| formula | symmetry | functional | result |
|---|---|---|---|
| ordered Ba0.25Sr2.75AlO4F | P422 | r²SCAN | shortest Al–O bond length 1.77 Å; shortest Sr–O bond length 2.46 Å; shortest Sr–F bond length 2.52 Å; shortest Ba–F bond length 2.86 Å |
| Sr2Se3 | C2/c | r2SCAN+rVV10 | conduction-band effective mass 20° off the bc-plane normal 0.19 m_0; electron mass 20° off the c-axis 4.8 m_0; electron effective mass along b 8.4 m_0 |